Calculations on Cd1 S1 (No. 160) ((0001) biaxial strain, ε = +2.25%) with DFT-HSE06 yield a lattice parameter a of 4.262 angstrom, a unit cell dimension c of 49.83 angstrom, a mass density of 4.591 g/cm³, a ⟨dNN⟩ of 2.563 angstrom, a shortest S–neighbor distance in the first coordination shell of 2.562 angstrom and a longest S bond length in the first coordination shell of 2.577 angstrom. Measurements on unstrained Cd1 S1 (phase not stated) find a density of 4.82 g/cm³ (single crystal, hexagonal, class 6mm).